{"formula": "alpha-quartz SiO2", "sg": "P3221", "case": "N on O's site next to P on Si's site, charge -1, spin 1/2, about C1 symmetry, nucleus: O with 1 Si at 1.60 Å and 1 P at 1.71 Å, 1.71 Å from the atom with the most spin", "xc": "PBEsol on HSE06 geometries", "remark": "this charge is never the stable one", "isotropic ¹⁷O hyperfine coupling a [MHz]": -106, "axial ¹⁷O hyperfine coupling b (A∥ = a + 2b) [MHz]": -27.0, "quadrupole coupling eQVzz/h of ¹⁷O [MHz]": -5.34, "net spin on the atom (in its Voronoi cell) [electrons]": 0.173}
{"formula": "InGaZnO4", "sg": "P2/m", "case": "Sn on Ga's site next to a vacancy of Ga, Ga and Zn ordered in rows, charge -1, spin 1/2, about C1 symmetry, nucleus: In with 6 O at 2.09 to 2.25 Å, 4.81 Å from the atom with the most spin", "xc": "PBEsol on HSE06 geometries", "remark": "this charge is never the stable one; the isotropic part lacks core polarization", "isotropic ¹¹⁵In hyperfine coupling a [MHz]": -27.4, "axial ¹¹⁵In hyperfine coupling b (A∥ = a + 2b) [MHz]": 0.78}